Calculated properties

DFT-HSE06 run on tetragonal ZrSiO4 (I41/amd, #141), interstitial H atom complexed with P replacing Si (H_i–P_Si), charge -1, spin 1/2, about C1 symmetry, nucleus: P with 1 H at 1.38 Å and 4 O at 1.58 to 1.71 Å, part of the defect, 3.83 Å from the atom with the most spin (remark: this charge is never the stable one; the isotropic part lacks core polarization) finished: ³¹P principal hyperfine coupling constant (smallest in magnitude) = -0.15 MHz, middle principal phosphorus-31 HFC value by magnitude = -1.32 MHz, largest-magnitude principal value of the ³¹P hyperfine tensor = 5.99 MHz
DFT-HSE06 run on gallium phosphide GaP, Ga-on-P antisite (Ga_P), charge -1, spin 1/2, about Cs symmetry, nucleus: P with 4 Ga at 2.35 to 2.37 Å, 3.97 Å from the atom with the most spin (remark: the isotropic part lacks core polarization) finished: ³¹P principal hyperfine coupling constant (smallest in magnitude) = 24.6 MHz, middle principal phosphorus-31 HFC value by magnitude = 26.9 MHz, largest-magnitude principal value of the ³¹P hyperfine tensor = 61.8 MHz
DFT-HSE06 run on indium phosphide InP, missing P atom complexed with C replacing P (V_P–C_P), charge +1, spin 1/2, about Cs symmetry, nucleus: P with 4 In at 2.53 to 2.58 Å, 2.53 Å from the atom with the most spin (remark: this charge is never the stable one; the isotropic part lacks core polarization) finished: ³¹P principal hyperfine coupling constant (smallest in magnitude) = 16.2 MHz, middle principal phosphorus-31 HFC value by magnitude = 17.9 MHz, largest-magnitude principal value of the ³¹P hyperfine tensor = 56.9 MHz
DFT-HSE06 run on zinc-blende SiC, missing C atom complexed with P replacing Si (V_C–P_Si), 3C polytype, charge 0, spin 1/2, about Cs symmetry, nucleus: P with 3 C at 1.86 Å, part of the defect, 3.19 Å from the atom with the most spin (remark: the isotropic part lacks core polarization) finished: ³¹P principal hyperfine coupling constant (smallest in magnitude) = -0.30 MHz, middle principal phosphorus-31 HFC value by magnitude = 6.32 MHz, largest-magnitude principal value of the ³¹P hyperfine tensor = 15.2 MHz
DFT-HSE06 run on sinoite (Si2N2O), P replacing Si complexed with P replacing Si (P_Si–P_Si), charge +1, spin 1/2, about C1 symmetry, nucleus: P with 1 O at 1.50 Å and 3 N at 1.66 Å, part of the defect, 3.44 Å from the atom with the most spin (remark: this charge is never the stable one; the isotropic part lacks core polarization) finished: ³¹P principal hyperfine coupling constant (smallest in magnitude) = 37.6 MHz, middle principal phosphorus-31 HFC value by magnitude = 38.5 MHz, largest-magnitude principal value of the ³¹P hyperfine tensor = 66.9 MHz